First-principles data

Tl₂CeO₂F₂ (I4/mmm) by hybrid DFT (HSE06) => calculated electronic band gap 3.6 eV
Cu3Ir4O12 (Im-3) by hybrid DFT (HSE06) => calculated electronic band gap 0.0 eV
Cs₃Ce₂ThTe₆ (C2/m) by hybrid DFT (HSE06) => calculated electronic band gap 0.0 eV
PdSnF6 (P-31c) by hybrid DFT (HSE06) => calculated electronic band gap 4.2 eV
Li2GeV2SiO10 (Pm) by DFT (r2SCAN) => calculated electronic band gap 2.4 eV
C₃H₆N₄O (P2₁/c) by hybrid DFT (HSE06) => calculated electronic band gap 6.2 eV
Cs2PtBr4Cl2 (I4/mmm) by hybrid DFT (HSE06) => calculated electronic band gap 2.2 eV
Co(SO₄)₂ (C2/m) by hybrid DFT (HSE06) => calculated electronic band gap 2.3 eV
ZnCrSiO₅ (P1̄) by hybrid DFT (HSE06) => calculated electronic band gap 1.6 eV
RbPbNbS₄ (P2₁/m) by hybrid DFT (HSE06) => calculated electronic band gap 2.9 eV
EuPSe₃ (P2₁/c) by hybrid DFT (HSE06) => calculated electronic band gap 2.1 eV
Ba₂Nd₂Cu₂Ti₂O₁₁ (P4/mmm) by hybrid DFT (HSE06) (remark: 4f levels left out) => calculated electronic band gap 2.7 eV
NH₄AuWSe₄ (I4̄) by hybrid DFT (HSE06) => calculated electronic band gap 1.7 eV
rubidium 2-thiobarbiturate (C2/m) by DFT (r2SCAN) => calculated electronic band gap 3.2 eV
Cs₂TaSI₅ (I4mm) by hybrid DFT (HSE06) => calculated electronic band gap 1.7 eV
Ag2AlBO4 (I-4) by hybrid DFT (HSE06) => calculated electronic band gap 2.5 eV